Simulation summary

crystal & space group & theory & result \\
\hline
Cs3(B12H12)Cl & R-3m & r²SCAN & nearest neighbours (B–H) 1.20 Å; nearest neighbours (Cs–H) 3.08 Å; nearest neighbours (H–Cl) 3.46 Å \\
MgPTe3 & C2/m & r2SCAN+rVV10 & nearest neighbours (P–P) 2.25 Å; nearest neighbours (P–Te) 2.44 Å; nearest neighbours (Mg–Te) 2.96 Å \\